Calculated properties

r2SCAN+U predicts that Ag₃Ni₂PtO₆ (C2/m) has an EFG Vzz (Ni) of 0.47 ×10²¹ V/m², an EFG asymmetry (Ni) of 0.24, an abs(CQ) for Ni of 1.82 MHz and a frequency of the uppermost Ni NQR line of 0.920 MHz.
DFT-r2SCAN gives Y₂Ag₂SeS₃ (Cm) an EFG Vzz (Ag) of 6.40 ×10²¹ V/m², an EFG asymmetry (Ag) of 0.08, an EFG Vzz (Se) of 7.61 ×10²¹ V/m² and an EFG asymmetry (Se) of 0.75.
r2SCAN+rVV10 predicts that C₇H₅MnNO₅ (P2₁/c) has an EFG Vzz (N) of -7.46 ×10²¹ V/m², an EFG asymmetry (N) of 0.17, an abs(CQ) for N of 3.69 MHz, a frequency of the uppermost N NQR line of 2.92 MHz, an EFG Vzz (Mn) of -2.10 ×10²¹ V/m² and an EFG asymmetry (Mn) of 0.41.
DFT-r2SCAN gives YNi₄Pt (F4̄3m) an EFG Vzz (Y) of 0.00 ×10²¹ V/m², an EFG Vzz (Ni) of 1.02 ×10²¹ V/m², an EFG asymmetry (Ni) of 0.00, an abs(CQ) for Ni of 3.98 MHz, a frequency of the uppermost Ni NQR line of 1.99 MHz and an EFG Vzz (Pt) of 0.00 ×10²¹ V/m².
r2SCAN+rVV10 predicts that C₁₁H₁₅N₃O₆S (P2₁) has an EFG Vzz (S) of -2.28 ×10²¹ V/m², an EFG asymmetry (S) of 0.07, an abs(CQ) for S of 3.82 MHz and a frequency of the uppermost S NQR line of 1.91 MHz.
DFT-r2SCAN predicts that Fe₃ZnC (R3̄m) has an EFG Vzz (Fe) of -10.5 ×10²¹ V/m², an EFG asymmetry (Fe) of 0.30, an EFG Vzz (Zn) of 0.97 ×10²¹ V/m², an EFG asymmetry (Zn) of 0.00, an abs(CQ) for Zn of 2.85 MHz and a frequency of the uppermost Zn NQR line of 0.856 MHz.
DFT-r2SCAN predicts that Sr₃In₂(SeO₃)₆ (R3̄c) has an EFG Vzz (Sr) of 4.44 ×10²¹ V/m², an EFG asymmetry (Sr) of 0.56, an abs(CQ) for Sr of 32.8 MHz, a frequency of the uppermost Sr NQR line of 5.32 MHz, an EFG Vzz (Se) of -36.2 ×10²¹ V/m² and an EFG asymmetry (Se) of 0.15.
DFT-r2SCAN predicts that ErRh₂Ge₂ (I4/mmm) has an EFG Vzz (Rh) of -1.63 ×10²¹ V/m², an EFG asymmetry (Rh) of 0.00, an EFG Vzz (Ge) of 3.13 ×10²¹ V/m², an EFG asymmetry (Ge) of 0.00, an abs(CQ) for Ge of 14.8 MHz and a frequency of the uppermost Ge NQR line of 2.47 MHz.
r2SCAN+rVV10 predicts that Ag₃TeS₃I (R3m) has an EFG Vzz (Ag) of 4.53 ×10²¹ V/m², an EFG asymmetry (Ag) of 0.82, an EFG Vzz (Te) of -31.5 ×10²¹ V/m², an EFG asymmetry (Te) of 0.00, an EFG Vzz (S) of 18.7 ×10²¹ V/m² and an EFG asymmetry (S) of 0.59.
DFT-r2SCAN predicts that FrRa₂Nb₃O₁₀ (P4/mmm) has an EFG Vzz (Fr) of 3.07 ×10²¹ V/m², an EFG asymmetry (Fr) of 0.00, an EFG Vzz (Ra) of 4.57 ×10²¹ V/m² and an EFG asymmetry (Ra) of 0.00.
r2SCAN+U predicts that Sr₃TiVO₇ (I4mm) has an EFG Vzz (Ti) of -0.40 ×10²¹ V/m², an EFG asymmetry (Ti) of 0.00, an abs(CQ) for Ti of 2.38 MHz, a frequency of the uppermost Ti NQR line of 0.509 MHz, an EFG Vzz (V) of 6.15 ×10²¹ V/m² and an EFG asymmetry (V) of 0.00.
DFT-r2SCAN gives calcium tartrate (CaH₄C₄O₆) (C222₁) an EFG Vzz (Ca) of -2.74 ×10²¹ V/m², an EFG asymmetry (Ca) of 0.14, an abs(CQ) for Ca of 2.70 MHz and a frequency of the uppermost Ca NQR line of 0.578 MHz.
DFT-r2SCAN gives Sc₅HfZn₄ (P4/mmm) an EFG Vzz (Hf) of 6.01 ×10²¹ V/m², an EFG asymmetry (Hf) of 0.00, an abs(CQ) for Hf of 489 MHz and a frequency of the uppermost Hf NQR line of 105 MHz.
r2SCAN+rVV10 predicts that La₂CoZnSb (P4/mmm) has an EFG Vzz (La) of 18.4 ×10²¹ V/m², an EFG asymmetry (La) of 0.63, an abs(CQ) for La of 91.6 MHz, a frequency of the uppermost La NQR line of 18.8 MHz, an EFG Vzz (Co) of -18.1 ×10²¹ V/m² and an EFG asymmetry (Co) of 0.00.
DFT-r2SCAN predicts that ThZnAsN (R3̄m) has an EFG Vzz (N) of -0.76 ×10²¹ V/m², an EFG asymmetry (N) of 0.00, an abs(CQ) for N of 0.376 MHz and a frequency of the uppermost N NQR line of 0.282 MHz.
DFT-r2SCAN predicts that K₂CrHf₂S₆ (C2/m) has an EFG Vzz (K) of -2.53 ×10²¹ V/m², an EFG asymmetry (K) of 0.13, an abs(CQ) for K of 3.69 MHz, a frequency of the uppermost K NQR line of 1.85 MHz, an EFG Vzz (Cr) of 7.09 ×10²¹ V/m² and an EFG asymmetry (Cr) of 0.30.
DFT-r2SCAN gives pentalithium aluminate (Li₅AlO₄) (Pbca) an EFG Vzz (Al) of -1.33 ×10²¹ V/m², an EFG asymmetry (Al) of 0.41, an abs(CQ) for Al of 4.72 MHz and a frequency of the uppermost Al NQR line of 1.37 MHz.
DFT-r2SCAN predicts that Sr₂LuRhO₆ (P2₁/c) has an EFG Vzz (Sr) of -3.91 ×10²¹ V/m², an EFG asymmetry (Sr) of 0.71, an abs(CQ) for Sr of 28.9 MHz, a frequency of the uppermost Sr NQR line of 4.61 MHz, an EFG Vzz (Lu) of 1.63 ×10²¹ V/m² and an EFG asymmetry (Lu) of 0.74.
r2SCAN+rVV10 gives NaTlGaBr3 (P21/m) an EFG Vzz (Ga) of 3.50 ×10²¹ V/m², an EFG asymmetry (Ga) of 0.88, an abs(CQ) for Ga of 14.5 MHz and a frequency of the uppermost Ga NQR line of 8.12 MHz.
DFT-r2SCAN predicts that lanthanum hafnium oxynitride (LaHfO₂N) (I2₁2₁2₁) has an EFG Vzz (La) of 12.7 ×10²¹ V/m², an EFG asymmetry (La) of 0.92, an abs(CQ) for La of 63.1 MHz, a frequency of the uppermost La NQR line of 12.3 MHz, an EFG Vzz (Hf) of -12.8 ×10²¹ V/m² and an EFG asymmetry (Hf) of 0.76.
DFT-r2SCAN gives LaSc₂Cu₆ (P6/mmm) an EFG Vzz (La) of 16.9 ×10²¹ V/m², an EFG asymmetry (La) of 0.00, an abs(CQ) for La of 84.1 MHz, a frequency of the uppermost La NQR line of 18.0 MHz, an EFG Vzz (Sc) of -1.90 ×10²¹ V/m² and an EFG asymmetry (Sc) of 0.00.
DFT-r2SCAN predicts that Li6Zr2O7 (C2/c) has an EFG Vzz (Zr) of -3.00 ×10²¹ V/m², an EFG asymmetry (Zr) of 0.05, an abs(CQ) for Zr of 12.8 MHz and a frequency of the uppermost Zr NQR line of 3.83 MHz.
DFT-r2SCAN predicts that Ni₇Zn₂Ga₃ (Fmmm) has an EFG Vzz (Zn) of -1.94 ×10²¹ V/m², an EFG asymmetry (Zn) of 0.07, an abs(CQ) for Zn of 5.73 MHz and a frequency of the uppermost Zn NQR line of 1.72 MHz.
r2SCAN+U+rVV10 gives Cs₂NaWCl₆ (Fm3̄m) an EFG Vzz (Cs) of 0.005 ×10²¹ V/m², an EFG asymmetry (Cs) of 0.00, an abs(CQ) for Cs of 0.0004 MHz, a frequency of the uppermost Cs NQR line of 0.0001 MHz, an EFG Vzz (Na) of 0.00 ×10²¹ V/m² and an EFG Vzz (W) of 0.01 ×10²¹ V/m².